{"formula": "reaction Rh(C2H4)2(Cp)* → Rh(C2H4)2* + (Cp)* on Rh(211) precovered with 11.2 H per nm²", "case": "surface cell area 1.78 nm²", "xc": "RPBE//rev-vdW-DF2", "remark": "no saddle, as the path falls straight to the products", "top of the proposed energy profile, with the gas-phase reactant as the zero of energy [eV]": 1.02}
{"formula": "O2* splitting into 2 O* on Ru(0001) precovered with 1.3 hfac per nm²", "case": "1.59 nm² cell, hfac: hexafluoroacetylacetonate", "xc": "r²SCAN+rVV10//rev-vdW-DF2", "remark": "the same calculation in rev-vdW-DF2 missed its lab check on clean surfaces' barriers; any barrier to entering the layer is left out; no saddle was found on the path", "top of the proposed energy profile, with the gas-phase reactant as the zero of energy [eV]": -2.17}